Simulation summary

LAK on r2SCAN geometries run on amorphous InGaZnO4, O atom (bonded to 3 In; 3.21 Å from the defect) at interstitial H (charge -1; as H on metal; nearest metals Zn at 1.6 Å, Ga at 1.8 Å, Ga at 2.7 Å, In at 3.1 Å and Ga at 3.3 Å) (remark: such values missed their lab check; a learned potential made the glass; usually not the lowest form at this charge) finished: ¹⁷O C_Q = 5.15 MHz